Simulation summary

Crystal & Symmetry & Case & Method & Result \\
\hline
wurtzite GaN & P63mc & vacancy of Ga next to interstitial H, charge 0, spin 1, about Cs symmetry, nucleus: Ga with 4 N at 1.93 to 1.94 Å, 1.94 Å from the atom with the most spin, mean of 2 alike & HSE06 & quadrupole coupling eQVzz/h of ⁶⁹Ga 9.99 MHz; field-gradient asymmetry η 0.24; net spin on the atom (in its Voronoi cell) -0.001 electrons; net s spin on the atom (in its PAW sphere) -0.005 electrons; net p spin on the atom (in its PAW sphere) -0.009 electrons; net d spin on the atom (in its PAW sphere) 0.010 electrons \\
monoclinic gallium oxide & - & substitutional Na impurity at the Ga site, charge -1, spin 1/2, on the Ga site with 6 O at a mean 2.00 Å, about C1 symmetry, nucleus: Ga with 6 O at 1.94 to 2.07 Å, 4.45 Å from the atom with the most spin & DD-PBE0 on HSE06 geometries & quadrupole coupling eQVzz/h of ⁶⁹Ga 12.3 MHz; net spin on the atom (in its Voronoi cell) 0.001 electrons \\